r²SCAN+rVV10 gives triclinic Si4B30As4P (space group P-1) a decomposition energy ΔE_d (compound minus competing phases) of 24 meV/atom and a cohesive energy of 5.93 eV per atom.
r2SCAN predicts that monoclinic CuAlTeS (space group Cc) has a ρ_calc of 4.62 g cm⁻³, a decomposition energy ΔE_d (compound minus competing phases) of 45 meV/atom and a cohesive energy of 3.83 eV per atom.
r2SCAN gives Heusler Fe2TiGe a bulk modulus B_0 of 233 GPa.
r2SCAN gives tetragonal Be3CoS4 (space group I-42m) (temperature: 300) (remark: without scattering by spins) a maximum directional lattice thermal conductivity at 300 K from the Boltzmann transport equation with r2SCAN of 49.14 W/m·K, a directionally averaged lattice thermal conductivity κ_l at 300 K for a monoisotopic composition (Peierls–Boltzmann equation, r2SCAN) of 48.57 W/m·K, a κ_ph,a (300 K, r2SCAN BTE) of 49.14 W/m·K, a b-axis lattice thermal conductivity at 300 K from the Boltzmann transport equation with r2SCAN of 49.14 W/m·K and a lattice thermal conductivity along [001] at 300 K obtained by solving the BTE with r2SCAN force constants of 44.61 W/m·K.
r2SCAN predicts that hexagonal Ni5Ge3 (space group P-62m) has a hydrostatic bulk modulus of 182 GPa and an ω_max(Γ) without LO-TO splitting of 346 cm^-1.
HSEsol gives orthorhombic BeSiO3 (space group Aem2) a heat of formation of -2.96 eV per atom.
r²SCAN+rVV10 gives Bi2NOF11 (space group P1) a modulus of rigidity (G) of 11 GPa and a tensile modulus of 28 GPa.
r2SCAN gives monoclinic YBi15O24 (space group Pm) an electronic contribution to the dielectric constant from r2SCAN of 5.66.
r2SCAN gives tetragonal CeCmO4 (space group P4/mmm) a ρ_calc of 9.44 g cm⁻³, a decomposition energy ΔE_d (compound minus competing phases) of 9 meV/atom and a cohesive energy of 6.55 eV per atom.
r²SCAN, for the best-conducting or the mean polarisation predicts that trigonal DyCu2P2 (space group P-3m1) (remark: above a zero of ε1 at 1.53 eV that is too damped to count) has a ħω_p of the lowest plasmon (most conductive polarisation or polarisation average) of 17.58 eV.
r2SCAN predicts that Li5ErO4 (space group P2/c) has a volume per atom of 9.5 Å³ per atom.
full matrix elements in PBEsol, on HSE06's bands gives wurtzite Ge0.5Si0.5 (space group P6_3mc) (carriers: holes) a full-matrix-element hole mobility of 4400 cm²/Vs.